Simulation summary

Compound	Symmetry	Method	Result
monoclinic Ag1 As1 In2 S2	Cm, #8	r2SCAN+rVV10	heat of formation -0.46 eV atom⁻¹
monoclinic Ge1 Na2 S3	P21/c, #14	r2SCAN	calculated bandgap 3.05 eV